Simulation summary

tetragonal Mo5Si3 (211); DFT (r2SCAN); work function: 4.6 eV
orthorhombic Mg2InAsN4 [Pmn2_1]; DFT (r2SCAN); electronic permittivity by r2SCAN: 5.00
tetragonal Mo2CrB2 [P4/mbm]; DFT (r2SCAN); largest atomic moment: 1.27 μB; magnetisation: 0.00 T; size of the spin polarisation at Fermi level: 0.00 %; lead of parallel spins over the best other order: -25 meV per magnetic atom
cubic La3Cu3Bi4 [I-43d]; hybrid DFT (HSE06); highest vibration at Γ, without the longitudinal shift, in HSE06: 162 cm⁻¹; strength of the strongest infrared line in HSE06: 782 km/mol per formula unit; strength per volume of all the infrared lines in HSE06: 4.14 km/mol per Å³; share of the strongest infrared line in the strength of all, in HSE06: 74 %; frequency of the strongest infrared line in HSE06: 116 cm⁻¹
trigonal CaMg2N2 [P-3m1]; r2SCAN with the gap of HSE06, with independent particles; film's extinction coefficient k at 365 nm: 0.08; film's refractive index n at 365 nm: 2.65
NaTlS3 [Cm]; r2SCAN+rVV10 (remark: with spin-orbit coupling); energy above competing phases: 62 meV/atom
cubic Ti3SnO (111) [Pm-3m]; DFT (r2SCAN); surface energy: 1.2 J/m2
rhombohedral LuSb3O6 [R-3]; DFT (r2SCAN); net magnetic moment: 0.0 μB/atom